Calculated properties

When the Si(As) defect in Sr2Cs2PAs (No. 99) (doped with 12.5% silicon) is calculated with PBEsol (remark: doubtful: differences from other cells or methods may come from unequal k-meshes, smearings or other settings), the maximum atom-resolved spin moment is 0.430 μ_B. When GaZn2LiS4 (No. 121) is calculated with r2SCAN, the unit-cell parameter a is 5.456 angstrom and the c lattice constant is 10.57 angstrom. We ran HSEsol on La6In2CO (Fm-3m) and found that its electronic DOS in a window of about ±0.4 eV centered on the Fermi energy is 0.401 states/eV per atom. When the V(F)^{0} defect (site 1 of 2) in PbGe2F6 (No. 12) (vs. pure elements, 36 atoms/cell) is calculated with LAK (remark: doubtful: it includes the strain energy of another functional's geometry), the defect formation energy is 5.00 eV. When a (11-20) slab of Ni3PdPt2 (No. 156) (film thickness 4.0 Å) is calculated with PBEsol, the electronic DOS in a window of about ±0.2 eV centered on the Fermi energy is 1.753 states/eV per atom, the spin polarization near the Fermi level is -69.74 % and the maximum atom-resolved spin moment is 0.964 μ_B. We ran MACE-MPA-0+D3(BJ) (machine-learned potential) on Ti2Pt2InBi (I-42d) and found that its elastic stiffness coefficient c44 is 44.19 GPa, its Poisson's ratio νH in the Hill approximation is 0.369, its longitudinal acoustic velocity (polycrystalline average) is 4.045 km/s, its isotropic aggregate VS is 1.843 km/s and its elastic-constant Debye temperature TD is 227.1 K. We ran HSE06 on the As(Pb) defect (6-fold site) in minium (lead(II,IV) oxide) (site fraction 1/12) and found that its calculated largest gap near EF is 1.075 eV and its calculated HOMO-LUMO energy gap ΔEHL is 0.000 eV. When undoped Pb3O4 (red lead, P42/mbc) is measured, the band gap is 2.25 eV. We ran SevenNet-0 (machine-learned potential) on Hf2CBi (No. 194) (remark: without LO-TO splitting) and found that its highest optical phonon frequency at Γ is 443 1/cm. When Au3La3As2PH3 (No. 146) is calculated with PET-OMat-S+D3(BJ) (machine-learned potential), the volume is 17.8 Å^3/atom. When a neutral Bi vacancy in K4CdBi2 (R-3m) (28-atom cell, from the pure elements) is calculated with r2SCAN, the defect formation energy is 2.14 eV. When the (100) surface of YSc2ZrSb2 (I4mm) (8.3 Å film) is calculated with r2SCAN, the vacuum work function is 3.44 eV. When a nanosheet of TeSe2 (No. 166) (3-layer) is calculated with rVV10, the valence band maximum below the vacuum level is 5.69 eV. When BaGeTe3 (No. 2) is calculated with r2SCAN (remark: doubtful: it relaxed to a cell whose proportions differ from the given one's by over 8%), the effective mass of electrons is 0.38 m_e. When Hf4RuRh (P4/mmm) is calculated with PBEsol, the electronic DOS in a window of about ±0.4 eV centered on the Fermi energy is 0.884 states/eV per atom. When the (001) surface of Ru5Pt4 (I4/mmm) (5.7 Å film) is calculated with HSE06 (remark: doubtful: it includes the strain energy of another functional's geometry), the surface energy γ is 2.98 J m⁻². When the (110) surface of HgGeSe (Pmn21) (6.6 Å film) is calculated with LDA (remark: doubtful: it includes the strain energy of another functional's geometry), the surface energy γ is 0.31 J m⁻². We ran r2SCAN on Zr5Ge3 (No. 193) and found that its unit-cell parameter a is 8.084 angstrom and its c lattice constant is 5.612 angstrom. In the lab, Zr5Ge3 (P63/mcm) shows a = 7.99 Å (Mn5Si3 type, at 31.2% Ge). We ran BEEF-vdW on the Sn(Sb) defect (site 2 of 3) in BiSb3Se4Te2 (No. 1) (site fraction 1/9) and found that its calculated largest gap near EF is 0.584 eV and its calculated HOMO-LUMO energy gap ΔEHL is 0.000 eV. When the Cr(Ti)^{0} defect in MnCr2Ti (No. 216) (32-atom simulation cell) is calculated with HSE06, the electronic DOS in a window of about ±0.4 eV centered on the Fermi energy is 0.544 states/eV per atom. When the Sn(Al) defect in Al2Pt4ScY (No. 187) (site fraction 1/8) is calculated with r2SCAN, the substitutional energy is 1.00 eV. We ran SOGGA on Al2Ga3N4P (No. 8) and found that its electronic DOS in a window of about ±0.4 eV centered on the Fermi energy is 0.096 states/eV per atom. We ran PBEsol on a (100) slab of ZnMg2S2Se (No. 36) (film thickness 6.0 Å) and found that its valence band maximum below the vacuum level is 5.73 eV. When the O(i)^{0} defect in GaInSTe (No. 187) (vs. pure elements, 32 atoms/cell) is calculated with LDA (remark: doubtful: it includes the strain energy of another functional's geometry), the defect formation energy is -1.28 eV. We ran PET-OMAD-S (machine-learned potential) on the (001) surface of Mg2GaAl2 (P2/m) (13.8 Å film) and found that its surface energy γ is 1.00 J m⁻². When the Pd(Cu) defect (next to 12 Co, 3 Cu and 1 Nb) in Cu2Co8NbTi (No. 8) (site fraction 1/6) is calculated with r2SCAN (remark: doubtful), the unit-cell parameter a is 8.143 angstrom, the lattice parameter b is 4.695 angstrom, the c lattice constant is 8.159 angstrom, the doped-site bond distance d_avg, averaged over the 16 nearest neighbours is 2.775 angstrom and the atomic volume change ΔΩ/Ω0 is 0.574 %. We ran r2SCAN on a (110) slab of Sn2Cu (No. 225) (film thickness 11.3 Å) and found that its vacuum work function is 4.38 eV. We ran MACE-MPA-0 (machine-learned potential) on the (110) surface of HfCrRuAl (F-43m) (19.8 Å film) and found that its surface energy γ is 1.75 J m⁻². We ran HSE06 on a (11-20) slab of PdPtMg4Ge2 (No. 187) (film thickness 6.6 Å) and found that its vacuum work function is 4.09 eV. We ran HSE06 on a (11-20) slab of Ba2PI (No. 166) (film thickness 7.0 Å) and found that its surface energy γ is 0.56 J m⁻². We ran HISS on CaSr3Ba2 (No. 38) and found that its calculated band-gap energy is 0.00 eV. We ran r2SCAN on the Ir(Co) defect in L12 Co3Ti (site fraction 1/24) (remark: doubtful) and found that its substitutional energy is -0.91 eV. We ran LDA on the V(Ge)^{0} defect (site 2 of 2) in Ga2Zn3Ge3N8 (No. 81) (32-atom simulation cell) (remark: doubtful: the moment doesn't fit the electron count, so bands are partly filled on this k-mesh) and found that its net spin magnetization integrated over the cell is 2.735 μ_B and its maximum atom-resolved spin moment is 0.196 μ_B.